Computed values

Formula & Symmetry & Method & Result \\
\hline
SrRu4B4 & P42/n & r²SCAN & CIELAB lightness 75; a* coordinate in CIELAB color space 0.00; b* 0.00; colour coordinate C* (CIELAB) 0.00 \\
CaCe2Se2F4 & I4/mmm & r²SCAN & fluorine 2p occupation number per atom 5.7; barycentre of the filled part of the F 2p band referenced to the valence band edge Ev -6.64 eV \\
TaVMo3 & Cmcm & r²SCAN & N_5d(EF) of Ta in states/(eV·Ta atom) 0.42; N_3d(EF) of V in states/(eV·V atom) 0.48; N_4d(EF) of Mo in states/(eV·Mo atom) 0.42 \\
Heusler Ru2TiSn & Fm-3m & r2SCAN shifted to the HSE06 gap & long-wavelength limit of the optical refractive index n∞ 5.11; clamped-ion dielectric permittivity ε(∞) 26.1; n(589 nm) 5.81; absorption threshold for vertical transitions at α = 1 μm⁻¹ 0.71 eV; theoretical absorption onset relative to the band gap 0.05 eV; absorption threshold for vertical transitions at α = 10 μm⁻¹ 1.43 eV \\